Computed values

Compound; Symmetry; System; Method; Calculated band-gap energy [eV]
rhombohedral calcium lead bromide (CaPb₂Br₆); R3̄m; -; LDA; 2.41
orthorhombic Co-Pd-Cu compound Co₂Pd₂Cu₃; Imm2; under uniaxial strain of -1% in the [100] direction; HSE06; 0.00